Crystal, Symmetry, System, Theory, Remark, Surface energy [J/m²]
RuFeSi, No. 63, "(1 0 0) face, 3.8 Å thick film", SevenNet-l3i5 (machine-learned potential), -, 2.77
Ba3Lu2O6, I4/mmm, "(101) surface, 8.4 Å film", HISS+SOC, doubtful: it includes the strain energy of another functional's geometry, 0.72
CrRh4, No. 87, "(1 1 0) face, 4.2 Å thick film", SevenNet-l3i5 (machine-learned potential), -, 2.07
Co2AgCu, R3m, "(11-20) surface, 3.9 Å film", PET-OMat-S (machine-learned potential), -, 1.57